{"formula": "Er2Si2O7", "sg": "P21/c", "xc": "DFT-r2SCAN", "formation energy [eV per atom]": -3.54}